Calculated properties

## MgZn3S4 [#5]
r2SCAN results
volume: 18.0 Å³/atom

## Co3H [#194]
r2SCAN results
bulk modulus: 221 GPa

## Ti2NbAl [#225]
r2SCAN results
remark: the magnetic order is undecided
largest atomic moment: 0.17 μB
magnetisation: 0.00 T
size of the spin polarisation at Fermi level: 0.00 %
lead of parallel spins over the best other order: 0.0 meV per magnetic atom

## Fe5Pd [#123]
r2SCAN results
density: 8.57 g/cm³
energy above competing phases: 6 meV/atom
cohesive energy: 4.61 eV/atom
states at Fermi level: 0.58 per eV per atom

## TcNiSi2 [P21], (100) surface, no spin
r2SCAN results
work function: 4.71 eV

## BaNiAlSi2 [#166], compare: mixture
BEEF-vdW against the same mixture relaxed again results
energy in BEEF-vdW above the mixture of its competing phases: 6 meV per atom

## IrV2O7 [Cmmm]
r²SCAN+rVV10 results
volume: 20.6 Å³/atom

## YZrIrO6 [#2]
r2SCAN results
formation energy: -2.58 eV/atom